Computed values

When rutile-structured TiO₂ with Sb-for-Ti substitutions and Ti vacancies (4 and 1, respectively, per 16 f.u.) (most stable ordering identified (C2/m), optimized at zero stress) is calculated with r2SCAN+rVV10 (remark: not checked against measurements; the rutile cell can't hold a distortion that may lower it), the oxygen character of the valence-band-edge states is 0.99, the CBM Ti fraction is 0.89 and the CBM O fraction is 0.08.
We ran DD-PBE0 + transition-state theory with r2SCAN prefactors on H interstitial in amorphous In-Ga-Mg-O (In:Ga:Mg = 1:1:1) (S2 (154-atom structural model)) (remark: a learned potential made the glass; the activation energy is too high, to judge by measurements on In-Ga-Zn oxides) and found that its log10 diffusion coefficient (cm²/s) of the defect with charge +1 at T = 100 °C is -15.3, its log10 diffusion coefficient (cm²/s) of the defect with charge +1 at T = 200 °C is -12.5, its log10 diffusion coefficient (cm²/s) of the defect with charge +1 at T = 300 °C is -10.8 and its log10 diffusion coefficient (cm²/s) of the defect with charge +1 at T = 400 °C is -9.6.
When InAs [F-43m] (in uniaxial strain normal to (110), lateral lattice held) is calculated with r2SCAN, the volume strain εV in tension at ε = 1.2% is 1.2 %, the volume strain εV in tension at ε = 3% is 3.0 %, the volume strain εV in tension at ε = 6% is 6.0 %, the volume strain εV in tension at ε = 9% is 9.0 %, the volume strain εV in tension at ε = 12% is 12.0 % and the volume strain εV in tension at ε = 15% is 15.0 %.
We ran r2SCAN on MoP (molybdenum monophosphide) [P6̄m2, hexagonal] (WC-type, (0001)[21̄1̄0] shear, other stress components relaxed) and found that its true shear stress τ at γ = 21% is 26.1 GPa.
We ran r2SCAN on a Ga atom (bonded to 4 O; 3.97 Å from the defect) at an O vacancy holding one H (charge -1; as H on metal; the missing O was bonded to 4 In; nearest metals In at 2.0 Å, In at 2.2 Å, In at 2.4 Å, In at 2.6 Å and Ga at 3.4 Å) in In-Ga-O in the amorphous phase (In:Ga at. ratio 2:1) (remark: such values missed their lab check; a learned potential made the glass; it may ionize in a larger cell; metals trap two of the electrons, and in HSE06 such forms are almost never as stable as charge +1; includes a lasting rearrangement of the glass) and found that its ⁷¹Ga NMR quadrupolar coupling parameter C_Q is -26.5 MHz and its quadrupolar asymmetry parameter ηQ is 0.63.
When the reaction SiH2Cl2 → SiH2Cl* + Cl* (dissociative adsorption) on bare Au(111) (1.16 nm² cell) is calculated with r2SCAN+rVV10, the q_Bader of the reacting Si atom at the TS is 2.31 e and the q_Bader of the reacting Cl atom at the TS is -0.52 e.
We ran r2SCAN on a vacant O site with 2 N occupying 2 adjacent O sites, near the amorphous HfO₂/amorphous In₂O₃ interface (d_int = 1.0 Å (in a-HfO₂, from interface #1)) (remark: one site in one model; a metastable level in HSE06; involves a charge at which two N have bonded as N2 or its anion; a nearby site is lower; a lower state of another sort isn't counted; the defect moves or rebonds away from this site; includes a wider rearrangement of the stack; the same calculation in HSE06 missed its lab check) and found that its (+4/+3) charge transition level above the VBM of amorphous In₂O₃ is 0.75 eV.
When a nearest-neighbor Y(Zr)–N(O) pair in HfZrO₄ (hafnium zirconate) [Pc, monoclinic] (polar orthorhombic phase, Hf and Zr in alternate (001) planes, charge +2, on the O site with 2 Hf at 2.04 to 2.13 Å and 1 Zr at 2.17 Å, atom: Hf with 6 O at 2.08 to 2.22 Å and 1 N at 2.27 Å, 2.2 Å from the defect) is calculated with PBEsol ΔSCF on r2SCAN geometries (remark: such values missed their lab check, which had only other elements; the frozen core may make Hf's shifts 10 to 20% too large), the Hf 4f core-level shift (CLS) referenced to the ideal bulk crystal is 0.17 eV.
We ran PBEsol ΔSCF on r2SCAN+rVV10 geometries on a surface Ir atom (bonded to 9 Ir, and to Cl of the adsorbate; level with the adsorbate-free surface's top heavy atom; one of 6 alike) beside the adsorbed product of the step MoCl4* → MoCl3* + Cl* (earlier: MoCl5 dissociates at its bond to Cl) on adsorbate-free Ir(111) (surface coverage 0.98 nm⁻²) (remark: its lab check passed, but had no case like this; the product may have lower forms) and found that its BE(Ir 4f7/2) relative to the Fermi edge with single-line experimental calibration is 60.52 eV and its Ir 4f7/2 binding energy shift relative to the substrate peak is -0.29 eV.
We ran ωB97M-V//ωB97X-D3(BJ) on the gas-phase reaction SnClF₃ + HF → SnF₄ + HCl and found that its Eckart tunnelling correction κ for the highest-energy TS at 100 °C is 1.3, its Eckart tunnelling correction κ for the highest-energy TS at 200 °C is 1.2, its Eckart tunnelling correction κ for the highest-energy TS at 300 °C is 1.1 and its Eckart tunnelling correction κ for the highest-energy TS at 400 °C is 1.1.
When the reaction O-Y(MeCp)2* + O3 → O-Y(MeCp)(MeCpO3)* (oxidant's insertion; following O-H* + Y(MeCp)3 → O-Y(MeCp)2* + MeCpH; the grafted Y is bonded to one O and one OH of the surface) on SiO₂(101) surface (α-cristobalite) bearing 4.9 OH/nm² as single silanols (lateral cell area of 1.63 nm²) is calculated with HSE06-D3(BJ)//r2SCAN+rVV10 (remark: not checked against measurements; one determinant describes ozone poorly), the saddle-point energy relative to the separated reactants is -0.22 eV and the Ea,rev is 1.03 eV.
We ran HSE06 on a nearest-neighbor Vac(Y)–F(O) pair in C-type yttrium sesquioxide (charge -1, spin 1/2, on the Y site with 6 O at a mean 2.28 Å, about C1 symmetry, nucleus: Y with 6 O at 2.23 to 2.32 Å, 2.3 Å from the atom with the most spin) (remark: this charge is never the stable one) and found that its spin-up minus spin-down electron count in the atom's Voronoi cell is -0.006 electrons, its site-projected net spin of s character (PAW sphere) is -0.001 electrons, its p-orbital spin population in the atom's PAW sphere is -0.004 electrons, its Nd↑ − Nd↓ in the atom's PAW sphere is -0.008 electrons and its f-orbital spin population in the atom's PAW sphere is 0.001 electrons.
When hafnium diffusion in bulk face-centered cubic rhodium is calculated with PBEsol (remark: the same calculation in r2SCAN missed its lab check), the activation energy for migration of the Hf–vacancy pair on Rh sites is 1.96 eV.
We ran r2SCAN ΔSCF on r2SCAN+rVV10 geometries on a C atom (bonded to N and 3 C; C-N 1.52 Å, C-C 1.53 Å) of intact adsorbed SiH2(NHtBu)2 on amorphous InGaZnO₄ with 6.9 OH groups/nm² (surface coverage 0.43 nm⁻²) (remark: not checked against measurements; one small patch, and a learned potential made the glass; the surface is metastable, as it has a lower form; a bond of the surface opens) and found that its core-level C 1s binding-energy shift (relative to C bonded to N and 3 C in gaseous SiH2(NHtBu)2) is -0.43 eV, its initial-state part of the C 1s shift (relative to C bonded to N and 3 C in gaseous SiH2(NHtBu)2) is 0.54 eV and its final-state (screening) part of the C 1s shift (relative to C bonded to N and 3 C in gaseous SiH2(NHtBu)2) is -0.97 eV.
When a surface O atom (bonded to H and 3 Hf; 1.1 Å below the adsorbate-free surface's top heavy atom) beside reacted PCl3 (split into Cl2P (on Hf and O) and Cl (on Hf)) on (1̄11)-oriented monoclinic HfO₂ after surface hydroxylation (2.3 × 10¹⁴ terminal and 2.3 × 10¹⁴ bridging OH groups/cm²) (surface coverage 0.76 nm⁻²) is calculated with r2SCAN on r2SCAN+rVV10 geometries (remark: other products may be lower), the ground-state q_Bader(O) is -1.38 e and the net Bader charge of the core-ionized oxygen atom, core-hole charge included is -0.87 e.
We ran PBEsol on HSE06 geometries on P on Si's site next to Y on Hf's site in HfSiO4 [I41/amd] (charge -1, spin 1/2, about C1 symmetry, nucleus: P with 4 O at 1.58 to 1.68 Å, part of the defect and with the most spin) (remark: this charge is never the stable one) and found that its spin-up minus spin-down electron count in the atom's Voronoi cell is 0.447 electrons.